Simulation summary

We ran DFT (PBE) on fergusonite YNbO$_{4}$ (C2/c) (remark: doubtful: it includes the strain energy of another functional's geometry) and found that its structural energy difference relative to the P2/c form is -4.86 meV per atom.
We ran r2SCAN meta-GGA on Ge1 Sn1 (P6$_{3}$/mmc) (remark: doubtful) and found that its structural energy difference relative to the P2/c form is 26.71 meV per atom.